First-principles data

compound	space group	case	functional	remark	surface formation energy [J m-2]
F1 H5 Rb2 Si1	I4mm	(100) surface, 5.7 Å film	hybrid DFT (HSE06)	-	0.2
RuCoCu	P-3m1	(10-10) surface, 8.9 Å film	hybrid DFT (HSE06)	doubtful: it includes the strain energy of another functional's geometry	2.2
Mg3S2Se	Cc	(010) surface, 12.2 Å film	LAK	doubtful: it includes the strain energy of another functional's geometry	0.6
In1 Ni2 U2	P4/mbm	(100) surface, 3.7 Å film	DFT (PBEsol)	-	1.7
Ba2HfS2Se2	I4/mmm	(001) surface, 16.2 Å film	hybrid DFT (HSE06)	-	0.3
Al3 As3 Ga3 P1 Sb2	Cm	(010) surface, 18.4 Å film	PBEsol+D3	doubtful: it includes the strain energy of another functional's geometry	0.8
MnP-type nickel monosilicide	-	(001) surface, 11.0 Å film	MACE-MPA-0 (machine-learned potential)	-	1.9
Cd3 S1 Se2	Cc	(010) surface, 6.4 Å film	DFT (r2SCAN)	-	0.4
cesium nickel bromide	P6₃/mmc	(112̄0) surface, 14.8 Å film	DFT (PBEsol)	-	0.2
Cu2HgSnS4	Pmn21	(110) surface, 10.1 Å film	DFT (r2SCAN)	-	0.3
N1 Ni1 Si1 Y1	P4/nmm	(100) surface, 9.0 Å film	DFT-LDA	doubtful: it includes the strain energy of another functional's geometry	2.0
Br4 Fr5 I1	Immm	(100) surface, 10.5 Å film	PET-MAD-S 1.6+D3(BJ) (machine-learned potential)	-	0.2
MgLaCu2Al	I-4m2	(100) surface, 4.1 Å film	TM	doubtful: it includes the strain energy of another functional's geometry	1.3
Al5 Ga1 Ni6	Cmmm	(010) surface, 12.2 Å film	MACE-MPA-0 (machine-learned potential)	-	1.5
Ge2 In1 K1 O6	C2/c	(001) surface, 5.4 Å film	DFT-LDA	doubtful: it includes the strain energy of another functional's geometry	1.2
TiNb2Cu	P4mm	(110) surface, 4.6 Å film	DFT (PBEsol)	-	2.2
Pb4 S3 Se1	P2₁/m	(010) surface, 4.2 Å film	DFT-LDA	doubtful: it includes the strain energy of another functional's geometry	0.3
Ga1 Hf5	Cmmm	(010) surface, 6.5 Å film	DFT (PBEsol)	-	2.1
Ca3Mg4Y2	P-3m1	(11-20) surface, 11.0 Å film	HISS	doubtful: it includes the strain energy of another functional's geometry	0.7
Ir1 Ta1	Pmma	(100) surface, 13.7 Å film	DFT (PBEsol)	-	2.6
Ag7 Au2	P6̄2m	(101̄0) surface, 13.7 Å film	HSE12s	doubtful: it includes the strain energy of another functional's geometry	0.7
Ge1 Ir2 La1 Si1	I4mm	(100) surface, 4.1 Å film	DFT (r2SCAN)	-	1.7
Mn1 Sc1 Si1	P4/nmm	(100) surface, 5.6 Å film	SevenNet-l3i5 (machine-learned potential)	-	1.9
Hf4 N5 Ti1	I4/m	(001) surface, 8.9 Å film	hybrid DFT (HSE06)	doubtful: it includes the strain energy of another functional's geometry	1.6
NiAl2	C2/m	(100) surface, 19.2 Å film	DFT (r2SCAN)	-	1.1
Ge1 Ru1 Si1	P4/nmm	(001) surface, 16.1 Å film	hybrid DFT (HSE06)	doubtful: it includes the strain energy of another functional's geometry	1.2
In1 Ni8	I4/mmm	(110) surface, 10.7 Å film	DFT (r2SCAN)	-	2.6
In1 Sn2 Y2	P4/mbm	(100) surface, 11.6 Å film	r²SCAN+D3(BJ)-ATM	-	0.9
Au1 Mg1 Pd1 Y1	F4̄3m	(110) surface, 9.6 Å film	PET-OMAD-S (machine-learned potential)	-	1.0
Cd1 K1 Na1 S4 Sn1	I4̄	(100) surface, 13.9 Å film	hybrid DFT (HSE06)	-	0.3
RbKSc2As2O	I4mm	(100) surface, 8.7 Å film	HSE12s	doubtful: it includes the strain energy of another functional's geometry	0.8
Y3PdIn2Al3	P-62m	(10-10) surface, 12.3 Å film	DFT (r2SCAN)	-	1.2